Computed values

Si(100)-(2×1), with one H on each dimer atom, then modified (added HF: 1.7 per nm²), recoil ejection of H from the surface, kick along the outward normal to the H atom, which has 1 H-Si bond to the surface and is outermost, 1.18 nm² cell at 0 K, one trajectory after a recoil of 3.699 eV
functional: r2SCAN molecular dynamics
normal kinetic energy of the H atom at 2.14 fs: 2.57 eV
normal kinetic energy of the H atom at 4.97 fs: 1.15 eV
normal kinetic energy of the H atom at 9.26 fs: 0.50 eV
normal kinetic energy of the H atom at 15.42 fs: 0.24 eV